First-principles data

tetragonal RuPdAl₂ (P4/mmm) / r2SCAN / unscreened free-carrier plasma energy ħω_p: 5.34 eV / smallest principal value of unscreened ħω_p: 4.41 eV / first (lowest) plasmon energy: 20.46 eV / Q_LSP (−ε′/ε″) at 633 nm: 0.03 / solar-weighted absorptance of an optically thick sample: 47 % / daylight transmission at 10 nm thickness: 33 %
monoclinic WMoNiP₃ (C2/m) / r2SCAN / unscreened free-carrier plasma energy ħω_p: 2.65 eV / smallest principal value of unscreened ħω_p: 2.28 eV / first (lowest) plasmon energy: 22.91 eV / solar-weighted absorptance of an optically thick sample: 46 % / daylight transmission at 10 nm thickness: 21 % / energy width ΔE of the hyperbolic window: 0.00 eV